Task: estimate the HSE06+D3 result for a 2D form of H$_3$CdSI$_3$ in P1 (4L).
Answer: thickness d from the bottommost to the topmost atom 20.36 Å and avg. interlayer spacing 5.596 Å

Task: estimate the PET-OMAD-S (machine-learned potential) result for La6BiSe5 in C2/m.
Answer: bulk modulus 67 GPa

Task: estimate the DFT-PBEsol result for MgLaYAg in P4mm (remark: without LO-TO splitting).
Answer: maximum zone-center phonon frequency (no LO-TO splitting) 216 cm^-1

Task: estimate the r2SCAN0 result for a neutral S-on-Se antisite defect (S$_\text{Se}$) in In$_2$Ga$_2$S$_3$Se$_3$ in R3 (calculated in a cell of 40 atoms).
Answer: theoretical largest spacing between adjacent energy levels near the Fermi level 1.450 eV and theoretical highest occupied to lowest unoccupied eigenvalue gap 1.450 eV

Q: What does r2SCAN+D3(BJ)-ATM give for Au on the Hg site (Au$_\text{Hg}$) in HgRhF$_6$ in R$\bar{3}$ (1-in-4 replacement)?
A: The ΔE$_{sub}$ is 2.18 eV.

Q: What does DFT-PBEsol give for the (101) facet of InBi in P4/nmm (3.5-Å-thick slab)?
A: The mean nearest-neighbor separation is 2.978 Å, the extent of the slab's atomic coordinates along the surface normal is 1.661 Å and the minimum atomic pair distance r$_{min}$ is 2.978 Å.

Task: estimate the OFR2 result for a (110) thin film of MgRu$_2$Al$_3$ (approximately 9 Å thick, indexed in the ordered unit cell, with Ga on the outermost Al sites).
Answer: work function φ 4.31 eV

Q: What does hybrid DFT (HSE06) give for the (0001) facet of D024 TiPt$_3$ (11.2-Å-thick slab)?
A: The theoretical VBM–CBM gap is 0.00 eV.

Task: estimate the DFT-PBEsol result for As on the S site (As$_\text{S}$) in a sheet of MnS$_2$ (1-in-24 replacement).
Answer: work function φ 5.66 eV

Task: estimate the hybrid DFT (HSE06) result for Y$_{10}$Ga$_3$Bi$_3$ in P$\bar{6}$2m.
Answer: density of states within about 0.4 eV of the Fermi energy 0.482 states/eV per atom

Q: What does DFT (r2SCAN) give for Sc on the Ga site (Sc$_\text{Ga}$) in spinel ZnGa$_2$O$_4$ in Fd$\bar{3}$m (1-in-8 replacement)?
A: The a is 8.379 Å, the average distance from the impurity site to the 6 nearest atoms is 2.086 Å and the volumetric strain based on volume per atom is 1.841 %.

Task: estimate the DFT-PBEsol result for the (101) facet of HfPdZn$_4$ in P4/mmm (11.5-Å-thick slab).
Answer: work function φ 4.23 eV

Task: estimate the DFT-PBEsol result for the (11-20) surface of wurtzite AlP in P63mc (15.4 Å film).
Answer: surface energy per unit area 0.90 J/m^2

Task: estimate the DFT (r2SCAN) result for the (11$\bar{2}$0) facet of ZnO in R3m (6.4-Å-thick slab).
Answer: surface energy per unit area 1.15 J/m^2

Q: What does DFT-PBEsol give for the (100) surface of Fe5Ni7 in C2/m (5.3 Å film)?
A: The net spin moment is 1.61 μB per atom.

Task: estimate the DFT (r2SCAN) result for Zn on the Rh site (Zn$_\text{Rh}$) in TiRh$_3$ in Pm$\bar{3}$m (1-in-24 replacement).
Answer: a 3.821 Å, average distance from the impurity site to the 12 nearest atoms 2.716 Å and volumetric strain based on volume per atom -0.002 %